Task: estimate the r2SCAN+rVV10 result for B2 HgLa (remark: doubtful).
Answer: D(E) averaged from about 0.4 eV below to about 0.4 eV above E_F 1.065 states/eV per atom

Task: estimate the rev-vdW-DF2 result for Sb substituting for Pt (next to 2 S and 4 Se) in Pt2SSe3 [Pm] (12.5% Sb).
Answer: D(E) averaged from about 0.4 eV below to about 0.4 eV above E_F 0.308 states/eV per atom

Q: What does TPSS give for Pd6GeSi2 [P31m]?
A: The D(E) averaged from about 0.4 eV below to about 0.4 eV above E_F is 0.213 states/eV per atom.

Task: estimate the PBE+D2 result for 1T'-MoTe2.
Answer: D(E) averaged from about 0.4 eV below to about 0.4 eV above E_F 0.370 states/eV per atom

Task: estimate the DFT-PBEsol result for SnSiSe4 [P2_1/c].
Answer: D(E) averaged from about 0.4 eV below to about 0.4 eV above E_F 0.246 states/eV per atom

Task: estimate the DFT-PBE result for C15 Ni2Ca.
Answer: D(E) averaged from about 0.4 eV below to about 0.4 eV above E_F 0.806 states/eV per atom

Task: estimate the DFT-PBEsol result for FePtNi6 [Fm-3m].
Answer: D(E) averaged from about 0.4 eV below to about 0.4 eV above E_F 1.150 states/eV per atom, spin polarization near E_F -57.01 % and maximum local spin moment 2.975 Bohr magnetons

Q: What does optB88-vdW give for Au incorporated on the Pd sublattice in pyrite-type PdAs2 (1 in 8)?
A: The D(E) averaged from about 0.4 eV below to about 0.4 eV above E_F is 0.302 states/eV per atom.

Task: estimate the DFT-PBE result for PtZrSi2 [Pmma].
Answer: D(E) averaged from about 0.4 eV below to about 0.4 eV above E_F 0.518 states/eV per atom

Q: What does DFT-PBE give for Si incorporated on the C sublattice in LaB5C [P4mm] (1 in 4)?
A: The D(E) averaged from about 0.4 eV below to about 0.4 eV above E_F is 0.244 states/eV per atom.

Task: estimate the r2SCAN+rVV10 result for Zr3CN2 [P-3m1].
Answer: D(E) averaged from about 0.4 eV below to about 0.4 eV above E_F 0.276 states/eV per atom

Q: What does LAK give for CaCdSn [P31m]?
A: The D(E) averaged from about 0.4 eV below to about 0.4 eV above E_F is 0.093 states/eV per atom.

Q: What does PBE+D3(BJ) give for Sn4S7Te [P3m1]?
A: The D(E) averaged from about 0.4 eV below to about 0.4 eV above E_F is 0.158 states/eV per atom.

Q: What does SCAN give for Ni2CoSi6 [Immm]?
A: The D(E) averaged from about 0.4 eV below to about 0.4 eV above E_F is 0.147 states/eV per atom.

Q: What does DFT-PBE give for Ge incorporated on the C sublattice (next to 4 Ta and 2 Zr) in Ta4ZrC5 [I4/m] (1 in 15)?
A: The D(E) averaged from about 0.4 eV below to about 0.4 eV above E_F is 0.319 states/eV per atom.

Q: What does DFT (LDA) give for TiCuNa2S4 [P-6m2]?
A: The D(E) averaged from about 0.4 eV below to about 0.4 eV above E_F is 0.558 states/eV per atom.

Q: What does GFN1-xTB (tight binding) give for B incorporated on the C sublattice in Si2GeC [P6_3mc] (1 in 8)?
A: The D(E) averaged from about 0.4 eV below to about 0.4 eV above E_F is 0.106 states/eV per atom.

Task: estimate the DFT-PBE result for C incorporated on the N sublattice in ZrN [I4/mmm] (under -0.75% of biaxial strain in the (001) plane, 6.25% C).
Answer: D(E) averaged from about 0.4 eV below to about 0.4 eV above E_F 0.317 states/eV per atom

Task: estimate the DFT-PBE result for B incorporated on the Si sublattice in GeSiCSn [R3m] (1 in 7).
Answer: D(E) averaged from about 0.4 eV below to about 0.4 eV above E_F 0.101 states/eV per atom

Q: What does DFT (LDA) give for SnSi3Ge4 [P3m1]?
A: The D(E) averaged from about 0.4 eV below to about 0.4 eV above E_F is 0.080 states/eV per atom.

Task: estimate the DFT (LDA) result for Cl incorporated on the N sublattice in Hf2CN [P4/mmm] (1 in 8).
Answer: D(E) averaged from about 0.4 eV below to about 0.4 eV above E_F 0.237 states/eV per atom

Task: estimate the rev-vdW-DF2 result for MoNbS2Se2 [P-6m2] (remark: doubtful).
Answer: D(E) averaged from about 0.4 eV below to about 0.4 eV above E_F 0.423 states/eV per atom

Q: What does DFT-PBE give for C incorporated on the N sublattice in WC-type VN (12.5% C) (remark: doubtful)?
A: The D(E) averaged from about 0.4 eV below to about 0.4 eV above E_F is 0.349 states/eV per atom.

Task: estimate the DFT (LDA) result for a 2D sheet of TiZrTeSe3.
Answer: D(E) averaged from about 0.4 eV below to about 0.4 eV above E_F 0.280 states/eV per atom